Simulation summary

Crystal & System & Method & Remark & Result \\
\hline
HI on the Al-terminated CuAl$_2$(001) slab (θ phase, initial O adatom density 13.7 per nm²) & simulation cell of 1.46 nm² in the surface plane & RPBE//rev-vdW-DF2 & the same calculation in rev-vdW-DF2 missed its lab check on clean surfaces; the surface itself rearranges; the layer rearranges into a lower form than its reference; an adsorbed state may be short-lived; the layer has a lower arrangement that the search missed; may include a further rebuilding of the surface & binding energy to the surface (negative if bound) 0.81 eV \\
HfO$_2$:Gd,Ta (3.12 and 3.12 cat%, respectively) in the monoclinic P21/c phase & cell and ions relaxed to zero stress, single Hf$_{30}$GdTaO$_{64}$ SQS cell & r2SCAN+rVV10 & - & mean static dielectric constant at fixed strain 17.6; ε$_{min}$^S (static, smallest principal value) 14.4; intermediate principal value of the clamped static dielectric tensor 18.4; maximum principal static dielectric constant, strain-clamped 20.1 \\
gaseous SiCpH3 & name: (cyclopentadienyl)silane & ωB97M-V//ωB97X-D3(BJ) & the ion is at best metastable & Si(3p) character of the attached electron's orbital at the anion's equilibrium geometry 47 %; C(2p) character of the attached electron's orbital at the anion's equilibrium geometry 33 %; Si(3s) character of the attached electron's orbital at the anion's equilibrium geometry 12 %; H(1s) character of the attached electron's orbital at the anion's equilibrium geometry 6 %; RMS orbital radius of the additional electron in the relaxed negative ion 2.3 Å \\
Ir(CH$_2$CHCH$_2$)(CO)$_3$/SiCl$_4$/H$_2$ thermal ALD process for IrSi on Si-terminated IrSi(011) (b < a < c) & doses: 10 Pa for 2 s then 100 Pa for 10 s then 100 Pa for 10 s, with 5 s purges & a mean-field microkinetic model on optB88-vdW//rev-vdW-DF2 (worse than guessing on published processes) & this model missed its lab check; growth from the precursor alone may be false; the model has no sink for the precursor's carbon, so any that stays limits growth; unlimited, CVD-like growth from an endless supply of gas, off the film's composition, with solid C favoured & net areal density of Ir atoms added per cycle at 300 °C 17 atoms/nm²; net areal density of Si atoms added per cycle at 300 °C 0.23 atoms/nm²; net areal density of Ir atoms added per cycle at 400 °C 640 atoms/nm²; net areal density of Si atoms added per cycle at 400 °C 1.0 atoms/nm² \\
amorphous Si3N4 with 4.3 NH2 and 4.3 NH per nm² & etch step (*N)3SiF + H2O(g) → (*N)2SiF(OH) + *NH (H2O breaking the Si-N back bond), reactant-state bonds at one Si centre: r(Si–F) = 1.59 Å, r(Si–N) = 1.73/1.76/1.78 Å, cell area = 1.16 nm² & r2SCAN+rVV10 & not checked against measurements; its edge-sharing tetrahedra may be unusually reactive; one patch of a glass that a learned potential made; one site of one small amorphous model; the surface is metastable, as it has a lower form & reaction energy with the separated reactants as the zero of energy -1.65 eV \\
the reaction CH2C(C)O* + O* → CHC(C)O* + OH* on Rh(211) & - & harmonic transition-state theory on optB88-vdW//rev-vdW-DF2 & the same calculation in rev-vdW-DF2 missed its lab check on barriers & log10 of the forward reaction rate per site in s⁻¹ at unit coverages and 200 °C -4.9; log10 of the forward reaction rate per site in s⁻¹ at unit coverages and 300 °C -1.8; log10 of the forward reaction rate per site in s⁻¹ at unit coverages and 400 °C 0.4; log10 of the reverse rate constant in s⁻¹ at 300 °C, per site at unit coverages -2.7 \\
sinoite (disilicon dinitride oxide) & vacancy–vacancy defect pair (V$_{\mathrm{Si}}$–V$_{\mathrm{N}}$), charge 0, spin 1/2, about C1 symmetry, nucleus: Si with 1 O at 1.63 Å and 3 N at 1.72 to 1.73 Å, 3.71 Å from the atom with the most spin & HSE06 & the isotropic part lacks core polarization & weakest principal silicon-29 hyperfine coupling 0.94 MHz; median-magnitude eigenvalue of A(²⁹Si) 1.54 MHz; largest-magnitude principal component of A(²⁹Si) 1.90 MHz \\
an isolated pair of neutral Mn and Ag atoms & lowest electronic state found, the interaction energy over the bare nuclei's repulsion & scalar-relativistic r2SCAN & not checked against measurements & φ(r = 1.2 Å) 0.00387; φ(r = 1.3 Å) 0.00272; φ(r = 1.4 Å) 0.00191; φ(r = 1.5 Å) 0.00133; φ(r = 1.6 Å) 0.000874; φ(r = 1.8 Å) 0.000312 \\